crystal, theory, remark, distance to the nearest S atom (at its lowest site) [Å], height above the clean surface's outermost atom (at its lowest site) [Å], Bader charge (at its lowest site) [e], magnitude of its Hirshfeld spin moment (at its lowest site) [μB]
a single Ti adatom on monolayer MoS2 under 1.5% of biaxial tension, r2SCAN+rVV10, "the adatom is metastable, as it's lower once it enters or rearranges the surface; functionals disagree on its spin", 2.33, 1.40, 1.24, 2.00
Ga on 1L 1T-SnS2 (one adsorbed atom), r2SCAN+rVV10, may depend on the cell and k-mesh, 2.73, 1.78, 0.65, 0.00